- Np (neptunium) [#129], under biaxial strain of +3% in the (001) plane: HSE06 hybrid DFT calculated E_gap 0.00 eV [experimental value: unstrained Np (β, P4/nmm): band gap 0 eV (metallic, no gap)]
- In2O5Sr3Te [#123]: SCAN calculated E_gap 0.44 eV
- Cu6SnMoS8 [F-43m], at 8 GPa: LC-ωPBE calculated E_gap 6.31 eV
- Cs3Cu2I [P4/mmm], on the lattice of Cs3Au2I: DFT-LDA (remark: doubtful: this method may have relaxed the cell to another structure than the given one) calculated E_gap 0.00 eV
- NbPd8Ti [#83], under 2 GPa: HISS calculated E_gap 0.00 eV
- AsBMnO [#26], under 3 GPa: HSE06 hybrid DFT calculated E_gap 0.00 eV
- CInV2 [#194]: PBEsol+DMFT calculated E_gap 0.00 eV
- La2RhPt3Sn4 [P-4m2]: HSE06 hybrid DFT calculated E_gap 0.00 eV
- Ag2HgSe2SiTe2 [#6], -3.6% [001] uniaxial strain: M06-SX calculated E_gap 0.68 eV
- As2S3 (diarsenic trisulfide) [#2], under biaxial strain of +1% in the (001) plane: rev-vdW-DF2 calculated E_gap 1.57 eV [experimental value: unstrained As2S3 (amorphous): optical gap 2.32 eV (Tauc plot)]
- Ni3Co2 [Cmmm]: AM05 calculated E_gap 0.00 eV
- GaI4Na3 [#139], -3% [110] uniaxial strain: AM05 calculated E_gap 2.01 eV
- Na2ScCoO4 [P2/m]: HSE06 hybrid DFT calculated E_gap 3.76 eV
- WSeTe [P-3m1], C2/m order with 10% unlike pairs: r2SCAN+D3(BJ) calculated E_gap 0.77 eV
- C2F6Te [P21/m]: evGW0@r2SCAN calculated E_gap 5.54 eV
- AlAu4GaY6 [#69]: HISS calculated E_gap 0.00 eV
- RbTlCu4Cl4I2 [Pm]: DSH calculated E_gap 5.08 eV
- N3RuSr [#63]: r2SCAN meta-GGA calculated E_gap 0.00 eV
- C14H16Cl2N2O6 [#2], under 1 GPa: HSE06+D3 calculated E_gap 2.50 eV
- AlLaZn [#186], +2.25% [11-20]/[1-100] shear strain: HSE06 hybrid DFT calculated E_gap 0.00 eV
- BaGa2B2O7 [Cmcm]: RS-DDH calculated E_gap 7.31 eV
- CuNi2Ti5 [#44], lattice fixed to that of Ni2CuAl5: HSE03 calculated E_gap 0.00 eV
- Co2B (dicobalt boride) [#62]: r2SCAN meta-GGA calculated E_gap 0.00 eV [experimental value: Co2B (I4/mcm): band gap 0 eV (a metal, no gap)]
- gamma-manganese monosulfide, under 6 GPa: mBEEF (remark: not the ground state) calculated E_gap 0.00 eV
- TiFe4In [F-43m]: HSE06 hybrid DFT (remark: doubtful) calculated E_gap 0.00 eV
- Al3Mo4Nb [#123], under biaxial strain of -0.5% in the (100) plane: mTASK calculated E_gap 0.00 eV
- S7TeW3Zr [#156], under 2 GPa: revTPSS calculated E_gap 0.00 eV
- CN6O [#62], under 3 GPa: r2SCAN+D3(BJ) calculated E_gap 3.70 eV
- Heusler Cu2MnSb: WC calculated E_gap 0.00 eV
- Se8Sn3W [#156]: HSE06 hybrid DFT calculated E_gap 0.00 eV
- Pt2In [P63/mmc], +1% biaxial strain in the (0001) plane: DFT (PBEsol) calculated E_gap 0.00 eV
- C8H7AsO2 [#4]: HSE06+D3(BJ) calculated E_gap 3.54 eV